{"formula": "LiCa2PSe", "sg": "P4/mmm", "xc": "MACE-MPA-0 (machine-learned potential)", "average volume per atom [Å3/atom]": 26.3}
{"formula": "Sr2Ag2PAs", "sg": "P-6m2", "xc": "DFT-HSE06", "remark": "without LO-TO splitting", "ω_max(Γ) [cm^-1]": 217}